Calculated properties

* bare (111)-oriented nickel surface, surface Ni atom (bonded to H and 9 Ni, and to N of the adsorbate; 0.2 Å above the adsorbate-free surface's top heavy atom) beside the adsorbed product of the step N2H4 → NHNH2* + H* (N2H4 dissociates at a bond to H), adsorbed at an areal density of 1.20/nm²: PBEsol ΔSCF on r2SCAN+rVV10 geometries (remark: its calibration, in a metal, may not carry over; the product may have lower forms; about the mean of a spin-split line) binding energy of the Ni 2p3/2 photoemission line (zero at the Fermi level, calibrated using one measured line) 852.24 eV
* reaction Ru(MeCp)2* → Ru(MeCp)* + (MeCp)* on Ru(0001) precovered with 7.5 CO per nm², slab area 1.59 × 10⁻¹⁴ cm² per cell: harmonic transition-state theory on optB88-vdW//rev-vdW-DF2 (remark: the same calculation in rev-vdW-DF2 missed its lab check on clean surfaces' barriers; any barrier to entering the layer is left out; may be too fast, as any rise to the separated fragments isn't counted) log10 γ (reaction probability per gas-phase collision with the surface, no blocking by the layer, 300 °C) -3.4
* Ga2O3 monolayer (α-In2Se3 prototype), AbCaB form, metals in octahedral sites and middle anion centred, fixed polar-phase cell: HSE06 on r2SCAN+rVV10 geometries (remark: not checked against measurements) ΔE relative to the polar phase 159.86 meV per 5-atom cell
* Ga on Si's site near the interface of Si3N4 on the polar faces of GaN, 5.6 Å into the amorphous Si3N4 from interface 1, the Ga face, (0001), of GaN against Si3N4, at a site bonded to 4 N: HISS (remark: one site in one model; shallow levels aren't counted; includes a wider rearrangement of the stack; its depth differs with its charge) charge state with minimum formation energy at the GaN VBM 1 e, stable charge state at the CBM of GaN -1 e
* sapphire (Al2O3), Ni_{i} defect, total spin moment of 1 μB in the +3 charge state and 2 μB in the +2 charge state: DD-r2SCAN (remark: such values missed their lab check) vertical PL energy, conduction band electron captured by the defect at q = +3 7.44 eV, vertical optical ionization energy, hole to the valence band, initial charge state +3 2.71 eV
* hexagonal BN, nearest-neighbor Si_{B}–V_{N} pair, q = +1, S = 1/2, approximately C2 symmetry, experimental lattice: DD-PBE0 on HSE06 geometries integrated spin density summed over all B sites 0.67 electrons, integrated spin density summed over all N sites 0.16 electrons, integrated spin density summed over all Si sites 0.17 electrons
* α-quartz SiO2(10-10) with 7.6 vicinal silanols per nm², etch step (*O)2SiF2 + HCl(g) → (*O)SiClF2 + *OH (HCl breaking the Si-O back bond; once the site has reacted with 1 HF), 1.31 nm² cell: transition-state theory on HSE06-D3(BJ)//r2SCAN+rVV10 with a CCSD(T) cluster correction (remark: r2SCAN+rVV10 missed its lab check on barriers) log10 of the elementary-step rate per free surface site in s⁻¹ from the gas at p = 1 Torr and T = 25 °C -22.3, log10 of the elementary-step rate per free surface site in s⁻¹ from the gas at p = 1 Torr and T = 250 °C -11.9, log10 of the elementary-step rate per free surface site in s⁻¹ from the gas at p = 1 Torr and T = 600 °C -6.3, decadic logarithm of the barrier-crossing rate constant in s⁻¹ from the adsorbed state at 25 °C -18.0, decadic logarithm of the barrier-crossing rate constant in s⁻¹ from the adsorbed state at 250 °C -5.3, decadic logarithm of the barrier-crossing rate constant in s⁻¹ from the adsorbed state at 600 °C 1.4
* baddeleyite-type HfO2, nearest-neighbor Sr_{Hf}–Li_{i} pair, total magnetization (μB): 1 for q = 0, 0 for q = -1, metastable minimum for q = -1: HISS (remark: one charge is never the lowest (negative U); such values missed their lab check) emission bandwidth at 0 K for electron capture by a center of charge 0 0.59 eV
* V2AlC (P63/mmc), O_{i} diffusion: r2SCAN+rVV10 on rescaled r2SCAN geometries (remark: not checked against measurements) activation barrier for 3D migration neglecting zero-point vibrational energy 5.66 eV, energy barrier to diffusion in 3D with zero-point vibrational energy from r2SCAN 5.65 eV
* monoclinic ZrO2 (P21/c), nearest-neighbor Mg_{Zr}–Nb_{Zr} pair, most stable configuration of each charge state: DD-r2SCAN (remark: the supercell may bias an open shell's anisotropy; not checked against measurements) algebraically smallest eigenvalue of Pij, the elastic dipole tensor, in the -2 charge state with EF at the valence-band edge (positive if the crystal expands) -7.3 eV, elastic dipole P_mid (intermediate eigenvalue, positive for outward expansion of the crystal), charge -2, EF = VBM -2.9 eV, highest elastic dipole principal value for the defect with charge -2, Fermi level at the top of the valence band (expansion positive) 4.5 eV
* InGaZnO4 (P2/m), nearest-neighbor Li_{Zn}–N_{O} pair, ordered cation arrangement, O site bonded to 2 Ga and 2 Zn at 2.03 Å on average, net magnetization 1 μB (q = -1), 0 μB (q = -2): r2SCAN (remark: the pair isn't bound at some charges; one charge would lose its carrier to a band; this method missed its lab check) transition level ε(-1/-2) measured from the VBM 2.00 eV, transition level ε(-1/-2) measured down from the CBM -0.21 eV
* alpha-GaN, nearest-neighbor Mn_{Ga}–P_{N} pair, most stable configuration of each charge state: HSE06 (remark: not checked against measurements) V_rel (q = 0) 14.3 Å^3, dE_f/dε for biaxial strain in the (001) plane, tension positive, q = 0 -383 meV/%, formation energy change per unit tensile strain under [100] uniaxial stress, defect charge 0 -130 meV/%
* unsupported ultrathin film of rutile-phase SnO2 (P42/mnm) consisting of 4 cation planes parallel to (110), 2×1 cell, 1 × (O → 2 F) on each face, 43 Å² cell: r2SCAN+rVV10 (remark: not checked against measurements) E_surf (mean of both faces, relative to the crystal and free HF and H2O at 0 K) 0.69 J/m², energy relative to bulk rutile (P42/mnm) and free HF and H2O at 0 K 232.4 meV per cation, reaction energy relative to the bare film per O replaced by 2 F, consuming HF and releasing H2O (negative if favorable) -2.207 eV, size of the vacuum-level shift from one face to the other 0.00 eV, IE shift vs. bare film (from bulk Ev, avg. of both faces) 0.80 eV
* diamond cubic Si (Fd-3m), As on Si's site next to Se on Si's site, charge 0, spin 1/2, about C3v symmetry, nucleus: Si with 4 Si at 2.34 to 2.36 Å, 5.8 Å from the atom with the most spin, mean of 3 alike: HSE06 (remark: probably depends on the cell's size; the isotropic part lacks core polarization) weakest principal silicon-29 hyperfine coupling -17.7 MHz, intermediate-magnitude principal value of the ²⁹Si hyperfine tensor -17.8 MHz, ²⁹Si A-tensor eigenvalue of greatest magnitude -18.9 MHz
* gas-phase oxidative addition of GeH4 at Rh(C2H4)2(acac) to form RhH(C2H4)2(GeH3)(acac), acac: acetylacetonate: PBE0-D3(BJ)//ωB97X-D3(BJ) (remark: the same calculation in ωB97M-V missed its lab check on transition metals' reaction enthalpies; a species has a lower, rearranged form) reaction enthalpy ΔHr (298 K) 1.9 kJ mol⁻¹
* added W atom in a-LaAlO3, net charge +4, mean of the cells: r2SCAN (remark: a learned potential made the glass) Bader charge of W at the start of migration 2.24 e, initial-state total magnetic moment for migration 1 μB, nearest-neighbour distance of W in the initial state of migration 1.86 angstrom, E_strain of the glass (initial state of migration) 10.33 eV
* thermal ALD of Co on Co(0001) from CoH(PF3)4, then O2, then CH3OH, doses: 10 Pa for 2 s then 100 Pa for 10 s then 100 Pa for 10 s, with 5 s purges: a mean-field microkinetic model on RPBE//rev-vdW-DF2 (worse than guessing on published processes) (remark: this model missed its lab check; no growth of Co, with solid Co3O4 favoured; that may be false, as this functional puts deposition too far uphill) net Co deposition per ALD cycle at 100 °C 0.00 atoms/nm², net Co deposition per ALD cycle at 200 °C 0.00 atoms/nm², net Co deposition per ALD cycle at 300 °C 0.00 atoms/nm², net Co deposition per ALD cycle at 400 °C 0.00 atoms/nm²
* ordered Hf0.5Zr0.5O2 (Pc), nearest-neighbor F_{O}–W_{Hf} pair, polar orthorhombic phase, Hf and Zr in alternate (001) planes, charge -1, spin 1, on the O site with 2 Hf and 1 Zr at a mean 2.11 Å, about C1 symmetry: PBEsol on HSE06 geometries integrated spin density summed over all F sites 0.04 electrons, integrated spin density summed over all Hf sites 0.08 electrons, integrated spin density summed over all O sites 0.45 electrons, integrated spin density summed over all W sites 1.38 electrons, integrated spin density summed over all Zr sites 0.05 electrons
* a-GaZnO (Ga:Zn = 5:1), O atom (neighbours Ga at 1.85 Å (which has 4 O), Ga at 1.86 Å (4 O), Ga at 2.04 Å (5 O)), melt-quench model no. 7, without defects, 1 eV smearing, energy calibration from the experimental ZnO peak position: r2SCAN with half a core hole (remark: not checked against measurements; a learned potential made the glass) X-ray absorption cross-section σ at O K-edge peak 1 of 3 1.05 Mb, oxygen K-edge photoabsorption cross section at peak 2 of 3 1.13 Mb, O K-edge XANES peak cross-section (peak 3 of 3) 0.57 Mb
* 2H-WSe2 (P63/mmc), nearest-neighbor O_{Se}–O_{Se} pair, 2H polytype at the experimental lattice, D3h defect in the 0 charge state: PBEsol ⟨d(O–W)⟩ over 3 neighbours of the defect's second O atom 2.066 angstrom, mean O–W distance (one O of the defect pair to 3 W neighbours) 2.066 angstrom
* beta-Si3N4 (P63/m), Tc on Si's site, net spin 1 μB at charge -2 and 0 μB at charge -3, in a metastable form at charge -3: HISS (remark: one charge is never the lowest (negative U); a lower electronic state was found; such values missed their lab check) Franck–Condon shift dFC in charge state -2, from the geometry of charge state -3 1.07 eV, Huang–Rhys factor in charge state -2, starting from the geometry of charge state -3 37, ħω_eff, charge state q = -2, along the -2/-3 configuration coordinate 24 meV, Franck–Condon shift dFC in charge state -3, from the geometry of charge state -2 1.00 eV, Huang–Rhys factor in charge state -3, starting from the geometry of charge state -2 29, ħω_eff, charge state q = -3, along the -2/-3 configuration coordinate 29 meV
* the reaction MoH2(EtCp)2* + H* → MoH2(EtCp)* + EtCpH* on Mo(110) precovered with 9.1 H per nm², 1.75 nm² cell, EtCpH: 1-ethylcyclopentadiene: harmonic transition-state theory on r2SCAN+rVV10//rev-vdW-DF2 (remark: the same calculation in rev-vdW-DF2 missed its lab check on clean surfaces' barriers; an adsorbate's ring lies on the surface, and has nearly left its metal; the barrier may be too low, as DFT didn't follow the whole path; DFT didn't follow the whole path; may be too fast, as any rise to the separated fragments isn't counted) log10 of the site-normalized forward rate constant in s⁻¹ at unit coverages, 200 °C -21.3, log10 of the site-normalized forward rate constant in s⁻¹ at unit coverages, 300 °C -15.4, log10 of the site-normalized forward rate constant in s⁻¹ at unit coverages, 400 °C -11.3
* a-InGaO (In:Ga = 2:1), Ga atom (bonded to 6 O; 2.67 Å from the defect) at interstitial H (charge -1; as a hydroxyl; nearest metals In at 2.5 Å, Ga at 2.7 Å, In at 2.8 Å, In at 2.8 Å and Ga at 2.9 Å): r2SCAN (remark: such values missed their lab check; a learned potential made the glass; it may ionize in a larger cell; metals trap two of the electrons, and in HSE06 such forms are almost never as stable as charge +1; includes a lasting rearrangement of the glass) C_Q(⁷¹Ga) 20.6 MHz, asymmetry parameter of the nuclear quadrupole interaction 0.80
* near-interface V_P, fully strained (pseudomorphic) In0.5Ga0.5P on GaAs(001), 6.3 Å into In0.5Ga0.5P from interface 1, local environment 2 Ga + 2 In: HSE06 (remark: one site in one model; one charge is only metastable; includes a wider rearrangement of the stack; this method missed its lab check; includes rebonding) trap energy ET − Ev in GaAs band-edge reference, vertical transition -2 → -3 1.58 eV, energy gained by relaxing the defect in charge state -3 from the geometry of charge state -2 0.25 eV, trap energy ET − Ev in GaAs band-edge reference, vertical transition -3 → -2 1.08 eV, energy gained by relaxing the defect in charge state -2 from the geometry of charge state -3 0.25 eV, total mass-weighted displacement, -2/-3 4.9 amu^½ Å
* gaseous CoBr, name: cobalt monobromide: binary-encounter-Bethe (BEB) theory on G0W0 levels//ωB97X-D3(BJ) (remark: not checked against measurements) total electron-impact ionization cross section Q_ion(10 eV) 0.202 Å², total electron-impact ionization cross section Q_ion(12 eV) 0.888 Å², total electron-impact ionization cross section Q_ion(15 eV) 2.07 Å², total electron-impact ionization cross section Q_ion(20 eV) 3.64 Å², total electron-impact ionization cross section Q_ion(30 eV) 5.72 Å², total electron-impact ionization cross section Q_ion(50 eV) 7.55 Å²
* amorphous In-Ga-Zn oxide (In:Ga:Zn = 1:2:1), O atom (bonded to 2 Ga; to 1 In and 2 Ga without the defect; 1.99 Å from the defect) at interstitial H (charge -1; as a hydroxyl; nearest metals Zn at 2.5 Å, Ga at 2.5 Å, Ga at 2.6 Å, Zn at 2.9 Å and Ga at 3.1 Å): r2SCAN (remark: such values missed their lab check; a learned potential made the glass; it may ionize in a larger cell; metals trap two of the electrons, and in HSE06 such forms are almost never as stable as charge +1; includes a lasting rearrangement of the glass) ¹⁷O quadrupolar coupling constant C_Q -5.91 MHz, asymmetry parameter of the nuclear quadrupole interaction 0.17
* bare (100)-oriented copper surface, Cl atom (bonded to 4 Cu of the surface) of reacted HCl (split into Cl (on Cu) and H (on Cu)), adsorbed at an areal density of 0.99/nm²: r2SCAN+rVV10 (remark: other products may be lower) r(Cl_ads–Cu_surf) 2.45 angstrom, height relative to the topmost heavy atom of the surface before adsorption 1.7 angstrom
* 3C-SiC (F-43m), Zn on Si's site, net spin 3 μB at charge +1 and 2 μB at charge 0: HISS (remark: the carrier changes its orbital on the way; from an extrapolated curve; such barriers missed their lab check, and real ones can be far lower) electron capture barrier Eb (classical, CCD, initial charge state q = +1) 1.69 eV, height of the crossing point above the initial-state minimum in the configuration coordinate diagram, hole capture at q = 0 0.02 eV
* a-GaZnO (Ga:Zn = 1:1), O atom (bonded to 1 Ga and 2 Zn at 1.82 to 1.94 Å) (the lower in coupling of 2 such), non-defective cell, melt-quench realization 5: LAK on r2SCAN geometries (remark: such values missed their lab check; a learned potential made the glass) ¹⁷O quadrupolar coupling constant C_Q 4.63 MHz
* Si0.5Ge0.5(100) p(2×2) buckled-dimer surface with 0.8 O atoms nm⁻² adsorbed on the initially clean surface, periodic surface cell, 1.23 nm² in area: RPBE//r2SCAN+rVV10 (remark: a rebuilt layer, which a real surface needn't reach; one random arrangement of the alloy; r2SCAN+rVV10 missed its lab check on level shifts) vacuum-level shift ΔE_vac from the unmodified surface, with the slab-interior potential as reference 0.01 eV
* a-InZnO (In:Zn = 5:1), O atom (of a hydroxyl; neighbours In at 2.09 Å (which has 5 O), In at 2.16 Å (6 O); H at 0.978 Å; 0.98 Å from the defect) at an O vacancy holding two H (charge +2; as one H on metal and a hydroxyl; the missing O was bonded to 2 In and 1 Zn; nearest metals Zn at 1.8 Å, In at 2.2 Å, In at 2.5 Å, In at 3.4 Å and In at 3.4 Å): LAK on r2SCAN geometries (remark: such values missed their lab check; a learned potential made the glass) ¹⁷O quadrupolar coupling constant C_Q -5.90 MHz, asymmetry parameter of the nuclear quadrupole interaction 0.72
* the reaction CH3NH2* → CH2NH2* + H* on Al-terminated NiAl(100): RPBE//rev-vdW-DF2 activation energy from the adsorbed reactant 1.41 eV, apparent activation energy relative to the gas-phase reactant 0.47 eV